| crystal | symmetry | method | result |
|---|---|---|---|
| Ti3Mn | Cmcm | DFT (r2SCAN) | permittivity at 633 nm (ε1) 1.8; permittivity at 633 nm (ε2) 17 |
| PtAl₂Br₄Cl₄ | C2/m | r2SCAN+rVV10 | energy above hull 61 meV/atom; cohesive energy 3.47 eV/atom; density 3.73 g/cm³; formation energy with spin-orbit coupling -1.211 eV/atom |